r2SCAN+U gives NiVO4 [P-1] a bulk modulus B_0 of 158 GPa.
r²SCAN predicts that NaCuAl2S4 [Pmn2_1] has a bulk modulus B_0 of 64 GPa.
r²SCAN predicts that awaruite (FeNi3) has a bulk modulus B_0 of 210 GPa.
r²SCAN gives L10 MnPd [P4/mmm] a bulk modulus B_0 of 143 GPa.